Calculated properties

Crystal & Space group & Theory & Remark & Result \\
\hline
Ti2GaB6 & R-3m, No. 166 & r2SCAN meta-GGA & without LO-TO splitting & top optical phonon 937 cm⁻¹ \\
KSbTe2 & P4mm, No. 99 & PET-OMat-S+D3(BJ) (machine-learned potential) & - & energy of formation -0.38 eV per atom \\